Calculated properties

Tricarbonyl(trimethylenemethane)ruthenium adsorbed on a full inhibitor layer of 1,3-diisopropylimidazol-2-ylidene (bound by IiPr → C9H15N2* + ½ H2; 1.9 per nm²) on clean Ru(0001) (in-plane cell area 1.57 nm²) was studied in r2SCAN+rVV10, where its shortest distance from the molecule's C to an inhibitor's H equals 2.78 Å, its height of the precursor's Ru above the undisturbed layer's top heavy atom equals 2.6 Å and its net Bader charge of the adsorbed molecule equals -0.03 e.
Bis(ethylcyclopentadienyl)ruthenium adsorbed on a full inhibitor layer of (dimethylamino)trimethylsilane (bound by SiMe3(NMe2) → SiC5H14N* + ½ H2; 1.9 per nm²) on bare Ir(111) (1.59 nm² cell) was studied in r2SCAN+rVV10, where its shortest distance from the molecule's C to an inhibitor's H equals 2.46 Å, its height of the precursor's Ru above the undisturbed layer's top heavy atom equals 1.0 Å and its net Bader charge of the adsorbed molecule equals 0.00 e.
Within r2SCAN+rVV10, bis(ethylcyclopentadienyl)ruthenium adsorbed on a full inhibitor layer of 1,3-diisopropylimidazol-2-ylidene (bound by IiPr → C9H15N2* + ½ H2; 1.7 per nm²) on clean TiN(100) surface (in-plane cell area 1.78 nm²) is found to have a shortest distance from the molecule's C to an inhibitor's H of 2.64 Å, a height of the precursor's Ru above the undisturbed layer's top heavy atom of 1.6 Å and a net Bader charge of the adsorbed molecule of -0.02 e.
Bis(ethylcyclopentadienyl)ruthenium adsorbed on a full inhibitor layer of butanethiol (bound by BuSH + OH* → C4H9S* + H2O; 4.1 per nm²), less one molecule per cell, on amorphous MoO3, OH coverage 4.1 nm⁻² (native MoOx model) (in-plane cell area 1.46 nm²) was studied in r2SCAN+rVV10 (remark: one patch of a glass that a learned potential made), where its shortest distance from the molecule's C to an inhibitor's H equals 2.53 Å, its height of the precursor's Ru above the undisturbed layer's top heavy atom equals -1.4 Å and its net Bader charge of the adsorbed molecule equals 0.16 e.
Within r2SCAN+rVV10, tricarbonyl(trimethylenemethane)ruthenium adsorbed on a full inhibitor layer of butanethiol (bound by BuSH + NH2* → C4H9S* + NH3; 3.4 per nm²) on (2×1)-reconstructed Si(100) with each dimer capped by one NH2 and one H (NH2 groups all on the same side of the row) (in-plane cell area 1.18 nm²) is found to have a shortest distance from the molecule's C to an inhibitor's H of 2.74 Å and a height of the precursor's Ru above the undisturbed layer's top heavy atom of 2.7 Å.
Tricarbonyl(trimethylenemethane)ruthenium adsorbed on a full inhibitor layer of benzoic acid (bound by PhCOOH + OH* → C7H5O2* + H2O; 3.4 per nm²) on a-SiO2 with an OH site density of 4.1 sites/nm² (in-plane cell area 1.45 nm²) was studied in r2SCAN+rVV10 (remark: one patch of a glass that a learned potential made; the slab has a lower form), where its shortest distance from the molecule's C to an inhibitor's H equals 2.68 Å, its height of the precursor's Ru above the undisturbed layer's top heavy atom equals 1.7 Å and its net Bader charge of the adsorbed molecule equals -0.01 e.
Bis(ethylcyclopentadienyl)ruthenium adsorbed on a full inhibitor layer of aniline (bound by aniline + OH* → C6H6N* + H2O; 4.9 per nm²) on hydroxylated wurtzite ZnO(0001), with 5.6 bridging OH per nm² (1.44 nm² cell) was studied in r2SCAN+rVV10 (remark: the polar slab has an unscreened field), where its shortest distance from the molecule's C to an inhibitor's H equals 2.59 Å, its height of the precursor's Ru above the undisturbed layer's top heavy atom equals 2.8 Å and its net Bader charge of the adsorbed molecule equals 0.00 e.
Within r2SCAN+rVV10, Co(CO)3(NO) adsorbed on a full inhibitor layer of aniline (bound by aniline → C6H6N* + ½ H2; 5.4 per nm²), less one molecule per cell, on clean Cu(111) (in-plane cell area 1.48 nm²) is found to have a shortest distance from the molecule's C to an inhibitor's H of 2.73 Å, a height of the precursor's Co above the undisturbed layer's top heavy atom of 3.8 Å and a net Bader charge of the adsorbed molecule of -0.01 e.